Calculated properties

parallel bilayer of PtS2 on H-MoTe2 in AbA CaB stacking, stacking listed bottom to top, anions in uppercase, layers strained to a common in-plane lattice constant | optB86b-vdW (remark: not checked against measurements) | valence band edge E$_{v}$ relative to the vacuum above the top surface: -5.322 eV | E$_{CBM}$ w.r.t. the vacuum above the top surface: -4.760 eV
gamma-InSe (space group R3m), interstitial Ru | DD-RSH-CAM (remark: a lower state may be missing; this method missed its lab check on levels) | E$_{ZPL}$ (electron capture, initial charge +1): 1.00 eV | reorganisation energy λ for electron capture by a centre of charge +1: 0.25 eV | avg. phonon energy (e⁻ capture at q = +1): 20 meV | S (Huang–Rhys, lower bound) for e⁻ capture at q = +1: 12.6 | classical barrier for nonradiative electron capture in the +1 charge state: 0.55 eV | free-to-bound emission peak (radiative electron capture, initial q = +1): 0.75 eV
amorphous InGaZnO_x (In/Ga/Zn molar ratio 1/1/4), O atom (neighbours Zn at 1.89 Å (which has 3 O), Zn at 2.05 Å (5 O), Zn at 2.06 Å (4 O), Zn at 2.15 Å (4 O); 2.86 Å from the defect) at an O vacancy (charge 0; the missing O was bonded to 4 Zn; nearest metals Zn at 1.7 Å, Zn at 1.8 Å, Zn at 2.0 Å, Zn at 2.1 Å and Zn at 2.8 Å), spectral broadening 1 eV, measured ZnO peak used as the energy calibration standard | r2SCAN with half a core hole (remark: not checked against measurements; a learned potential made the glass) | O K-edge σ$_{abs}$ at peak 1 of 4: 1.12 Mb | O K-edge XANES peak height (absolute cross section, 2nd of 4 peaks): 0.86 Mb | peak absorption cross section σ$_{peak}$ at the oxygen K edge (3rd peak out of 4): 0.88 Mb | absolute height of the 4th of 4 oxygen K-edge XAS peaks: 0.54 Mb
4H-SiC (space group P63mc), P on C's site next to interstitial F, 4H polytype, charge 0, on the C site with 4 Si at 1.88 to 1.90 Å, atom: F with 3 Si at 1.88 to 2.01 Å, 1 P at 2.25 Å and 5 C at 2.28 to 2.34 Å, part of the defect | HSE06 ΔSCF on r2SCAN geometries (remark: such values missed their lab check, which had only other elements) | F 1s binding energy minus that of fluorine substituting for carbon in charge state +1: -2.61 eV